With ωB97M-V//ωB97X-D3(BJ), we obtain for the gas-phase dissociation AlMe2(OCH2CF3)⁺ (rearranged) → AlMe2 + OCH2CF3⁺ (rearranged) (remark: not checked against measurements) a dissociation energy at 0 K of 4.17 eV.
With ωB97M-V//ωB97X-D3(BJ), we obtain for the breakup of the free Mo(NH₂)⁺ cation into a neutral Mo atom and the fragment ion NH₂⁺ (remark: not checked against measurements) a dissociation energy at 0 K of 7.12 eV.
Calculations on the gas-phase reaction Hf(SiH₃)₄⁻ → Hf(SiH₃)₃⁻ + SiH₃ with ωB97M-V//ωB97X-D3(BJ) (remark: not checked against measurements; a ground state's spin is unsure; spin-contaminated) yield a dissociation energy at 0 K of 3.14 eV.
Calculations on the gas-phase dissociation SiH2(tBu)⁺ → SiH2⁺ + tBu with ωB97M-V//ωB97X-D3(BJ) (remark: not checked against measurements) yield a dissociation energy at 0 K of 4.54 eV.
With ωB97M-V//ωB97X-D3(BJ), we obtain for the PH₂⁻ + Cl dissociation channel of isolated PH₂Cl⁻ (remark: not checked against measurements) a dissociation energy at 0 K of 2.77 eV.
With ωB97M-V//ωB97X-D3(BJ), we obtain for the gas-phase dissociation Ru(allyl)(CO)⁺ → Ru(allyl) + CO⁺ (remark: not checked against measurements) a dissociation energy at 0 K of 9.22 eV.
With ωB97M-V//ωB97X-D3(BJ), we obtain for the dissociation of gas-phase MoCl₃Br₂⁺ into MoCl₂Br₂⁺ and Cl (remark: not checked against measurements; a ground state's spin is unsure) a dissociation energy at 0 K of 1.17 eV.
With ωB97M-V//ωB97X-D3(BJ), we obtain for the gas-phase fragmentation [SiF₃(SH)]⁺ → [SiF₃]⁺ + SH (remark: not checked against measurements) a dissociation energy at 0 K of 2.56 eV.